{"compound": "YBi15O24", "space_group": "Pm", "method": "the study of doping limits (r2SCAN, against HSE06's band edges)", "n-type doping limit below the conduction band minimum [eV]": 0.53}
{"compound": "hexagonal V₆Sr₁₀O₂₅", "space_group": "P6̄", "method": "the study of doping limits (r2SCAN, against HSE06's band edges)", "n-type doping limit below the conduction band minimum [eV]": 0.72}